Computed values

r²SCAN gives Fe3PbGe2 (space group Cmmm) a net magnetization of 0.0 μB/atom.
r²SCAN gives Sr4Zn (space group #139) a net magnetization of 0.0 μB/atom.
r²SCAN predicts that dinickel nitride (Ni2N) (space group #123) has a net magnetization of 0.0 μB/atom.
r²SCAN gives TiMnPt2 (space group #139) a net magnetization of 0.0 μB/atom.
r²SCAN predicts that Ni9Si2Sb (space group #123) has a net magnetization of 0.0 μB/atom.
r²SCAN predicts that rankinite (tricalcium disilicate) has a net magnetization of 0.0 μB/atom.
r2SCAN+rVV10 predicts that YTe2 (space group #71) has a net magnetization of 0.0 μB/atom.
r²SCAN predicts that L12 NiPt3 has a net magnetization of 0.0 μB/atom.
r2SCAN+D4 gives C3H9O3NS (space group P212121) a net magnetization of 0.0 μB/atom.
r2SCAN+U predicts that triclinic nickel(II) metavanadate (remark: the magnetic order is undecided) has a net magnetization of 0.2 μB/atom.
r²SCAN predicts that La3Mn2S6Cl (space group #4) has a net magnetization of 0.0 μB/atom.
r2SCAN+rVV10 gives ordered Mg0.25Cd0.5Zn0.25Te (space group #82) a net magnetization of 0.0 μB/atom.
r2SCAN+rVV10 predicts that KGaTe2 (space group #122) has a net magnetization of 0.0 μB/atom.
r²SCAN predicts that Co5Ir3 (space group #15) has a net magnetization of 1.4 μB/atom.
r2SCAN+rVV10 gives SrPdGe3 (space group I4mm) a net magnetization of 0.0 μB/atom.
r²SCAN predicts that CaMg2Sb2 (space group P-3m1) has a net magnetization of 0.0 μB/atom.
r²SCAN predicts that lithium gallium diselenide (LiGaSe2) (space group #33) has a net magnetization of 0.0 μB/atom.
r2SCAN+rVV10 gives SbTe (space group #164) a net magnetization of 0.0 μB/atom.
r²SCAN gives LuThSe2 (space group R-3m) a net magnetization of 0.0 μB/atom.
r²SCAN gives BaNi2Si2 (space group #63) a net magnetization of 0.0 μB/atom.
r²SCAN predicts that Ruddlesden-Popper Sr3Cr2O7 (space group #139) has a net magnetization of 0.0 μB/atom.
r2SCAN+U gives Ti2VO4 (space group C2221) a net magnetization of 0.0 μB/atom.
HSE06 predicts that Ba2WO5 (space group #1) has a net magnetization of 0.0 μB/atom.
rev-vdW-DF2 gives Bi2SeS2 (space group #166) a net magnetization of 0.0 μB/atom.